DFT results

Formula & Case & Theory & Remark & log10 of the unblocked reaction probability per gas-surface encounter at 300 °C (no blocking by the layer) \\
\hline
CH3CH2OH* → CH3CH2O* + H* on Ru(0001) with 3.1 nm⁻² of preadsorbed N,N'-dimethylacetamidinate & 1.59 nm² cell, Me-amd: N,N'-dimethylacetamidinate & harmonic transition-state theory on optB88-vdW//rev-vdW-DF2 & the same calculation in rev-vdW-DF2 missed its lab check on clean surfaces' barriers; any barrier to entering the layer is left out & -5.2 \\